Calculated properties

Q: What does r²SCAN+rVV10 give for SnGeS2 in #11?
A: The shear modulus is 16 GPa and the Young's modulus is 39 GPa.

Q: What does DFT-r2SCAN give for Au7InGa3Rh3O14 in #146?
A: The shear modulus is 53 GPa and the Young's modulus is 144 GPa.

Task: estimate the r²SCAN+rVV10 result for Y3Sb2Te in #71.
Answer: shear modulus 41 GPa and Young's modulus 102 GPa

Task: estimate the DFT-r2SCAN result for γ-LiBO2.
Answer: shear modulus 121 GPa and Young's modulus 294 GPa

Q: What does DFT-r2SCAN give for V2CH in #166?
A: The shear modulus is 135 GPa and the Young's modulus is 341 GPa.

Q: What does r²SCAN+D4 give for GeNb9O9Cl20F in #8?
A: The shear modulus is 19 GPa and the Young's modulus is 46 GPa.

Q: What does DFT-r2SCAN give for Li4CoGa2 in #166?
A: The shear modulus is 32 GPa and the Young's modulus is 76 GPa.

Q: What does r²SCAN+U give for Zn10Ni3O16 in C2/m?
A: The shear modulus is 64 GPa and the Young's modulus is 168 GPa.